First-principles data

clean Si(100)-p(2×2) with buckled dimers vs. amorphous SiO2 with 4.1 OH/nm², initial uptake of BCl3 with no inhibitor, under 10 Pa of precursor / transition-state theory on optB88-vdW//r2SCAN+rVV10 (no better than guessing on published processes) (remark: r2SCAN+rVV10 missed its lab check on sticking probabilities; first steps on ideal surfaces, not a film's selectivity; one patch of a glass that a learned potential made; the slab has a lower form; this approach missed its lab check on selectivity; uptake on bare Si may be too high) / number of orders of magnitude by which the uptake rate on bare Si exceeds that on SiO2 at 400 °C 0.6